DFT results

DFT-LDA run on KHBr2 (I4/mcm), (100) surface, 3.6 Å film finished: electron affinity = 2.33 eV
PBEsol+D3 run on I2Mg2Se, neutral Se vacancy defect in a sheet, 35-site supercell finished: electron affinity = 3.32 eV
r2SCAN meta-GGA run on BeZnS2, (010) film, about 12 Å thick ({10-10} on the underlying hexagonal axes) finished: electron affinity = 2.64 eV
HSEsol run on Mg2CuInS4 (I-42m), (100) surface, 8.4 Å film finished: electron affinity = 3.54 eV
DFT-LDA run on Hg3STe2 (Imm2), (100) surface, 8.9 Å film finished: electron affinity = 4.43 eV
SG4 run on Cu2HgGeS2Te2 (Fmm2), (110) surface, 8.7 Å film (remark: doubtful: the cells may differ in a second way, such as a distortion that only some of them made, so their differences needn't come from the stated change) finished: electron affinity = 4.55 eV
rVV10 run on ordered MgS0.2Se0.8(010) slab (Immm), thickness t = 10.8 Å finished: electron affinity = 3.42 eV
HSE06 hybrid DFT run on K2NaO4Sb(100) slab (I-4), thickness t = 9.2 Å finished: electron affinity = 2.87 eV